First-principles data

According to r2SCAN meta-GGA, the (110) face of tetragonal AlCa3Mg2 (#123) (slab thickness = 10.8 Å) has an average nearest-neighbor distance ⟨dNN⟩ of 3.261 Å, a height difference between the highest and lowest nuclei in the film of 8.833 Å and a minimum distance between any two atoms of 3.200 Å. At the MACE-MPA-0 (machine-learned potential) level, the (010) face of triclinic Mg2O7Ta2 (#2) (slab thickness = 5.1 Å) shows a surface energy of 0.92 J/m². At the HSE06 hybrid DFT level, a substitutional phosphorus impurity at the nitrogen site in rhombohedral NY5 (#166) (substituted fraction x = 1/4) shows a D(E) averaged from about 0.4 eV below to about 0.4 eV above EF of 0.934 states/eV per atom. According to OFR2, neutral antisite zinc on the lanthanum sublattice (12-fold site) in tetragonal La3ScZn4 (#123) (32-atom supercell) has a D(E) averaged from about 0.4 eV below to about 0.4 eV above EF of 0.935 states/eV per atom. According to v2-sregTM, BaPtBi (P63/mmc) has a D(E) averaged from about 0.4 eV below to about 0.4 eV above EF of 0.764 states/eV per atom. At the PBEsol+DMFT level, a substitutional zinc impurity at the germanium site in tetragonal FeGeSc (#139) (substituted fraction x = 1/10) shows a largest long-lived d-shell local moment in the paramagnetic state of 0.404 μ_B and a largest instantaneous d-shell magnetic moment of 1.768 μ_B. At the PET-MAD-S 1.6 (machine-learned potential) level, Ca substituting for Sr in SrAgSi (P63/mmc) (1 in 8) shows a substitution energy E_sub of 0.11 eV. According to r2SCAN meta-GGA, a substitutional magnesium impurity at the aluminum site in 2H AlCu3 martensite (substituted fraction x = 1/8) has a substitution energy E_sub of 0.66 eV. At the r2SCAN meta-GGA level, Ir4Cu (I4/m) shows a lattice parameter along the a axis of 6.008 Å, a c-axis length of 3.811 Å, a density of 20.10 g/cm^3, an average nearest-neighbor distance ⟨dNN⟩ of 2.664 Å and a minimum distance between any two atoms of 2.664 Å. According to r2SCAN meta-GGA, monoclinic F8InPd2 (#12) has a lattice parameter along the a axis of 9.039 Å, a lattice constant b of 6.858 Å and a c-axis length of 4.909 Å. At the DFT-LDA level, tetragonal CuGaHg2Te4 (#121) shows a theoretical HOMO-LUMO gap of 0.000 eV. At the rVV10 level, SbS2 (C2/m) shows a formation energy from the elements of -0.33 eV per atom.